The band of the symmetric Si-C stretch of CH3 bonded to Si (mixed with the motion of the slab's own bonds; symmetric Si-O stretch of O bonded to two Si; one mode per cell) at the reacting site after the step O-H* + SiMe3(NMe2) → O-SiMe2(NMe2)* + CH4 on amorphous SiO2 with a surface OH density of 4.1 nm⁻² (A_cell = 1.5 nm²) was studied in r²SCAN+rVV10 (remark: such values missed their lab check in r2SCAN+rVV10; one small patch, and a learned potential made the glass; noisy force constants; the product may have lower forms; less sure, as it couples to atoms that were held), where its harmonic vibrational frequency equals 728 cm-1. Zr substituting for La next to interstitial H (Zr_La–H_i) in hexagonal lanthanum(III) oxide (space group P-3m1) (charge 0, C1 but nearly Cs symmetry, local vibrational mode: the 2nd highest of 5) was studied in r2SCAN (remark: the structure may be metastable in r2SCAN), where its harmonic frequency equals 932 cm-1, its harmonic wavenumber for a supercell of 70 lattice sites with single-k-point sampling equals 930 cm-1 and its wavenumber ν̃ in the harmonic approximation for ²H on the defect's H site equals 687 cm-1. The band of the Ru-C stretch of C bonded to O and Ru (one mode per cell) at the reacting site after the step Ru(dmbd)(CO)3 → Ru(dmbd)(CO)2* + CO (dmbd = 2,3-dimethylbutadiene) on hydroxylated α-Al2O3(0001) surface with 15.3 bridging OH groups per nm² (A_cell = 1.4 nm²) was studied in PBEsol (remark: such values missed their lab check in r2SCAN+rVV10; the product may have lower forms; less sure, as it couples to atoms that were held), where its harmonic vibrational frequency equals 504 cm-1. The band of the C-H stretch of CH3 bonded to two Si (the 3rd highest in wavenumber of 3 such; one mode per cell) at the reacting site after the step SiMe3(NMe2) → SiMe3* + NMe2* on bare (0001) surface of β-Si3N4 (A_cell = 1.5 nm²) was studied in rev-vdW-DF2 (remark: such values missed their lab check in r2SCAN+rVV10; the product may have lower forms), where its harmonic vibrational frequency equals 2474 cm-1.